Computed values

[vdW-DF3-opt2] ZrTe in F-43m (remark: doubtful: it includes the strain energy of another functional's geometry): energy difference ΔE with respect to the I41md phase = 877.5 meV per atom
[r2SCAN+rVV10] HfPtO4 in C2/m (remark: doubtful: it includes the strain energy of another functional's geometry): energy difference ΔE with respect to the I41md phase = 183.9 meV per atom
[BEEF-vdW] EuCuAs in P-62m (remark: doubtful: it includes the strain energy of another functional's geometry): energy difference ΔE with respect to the I41md phase = 92.60 meV per atom